Computed values

[PBEsol on r²SCAN geometries] Ag on Hf's site in amorphous Hf41Si11N48, mean over sites (remark: not checked against measurements; a learned potential made the glass; some hops differ from the host atom's; sites were chosen for an easy hop of the host's atom): energy gained on bringing a Hf vacancy from far away to a neighbouring site = -0.36 eV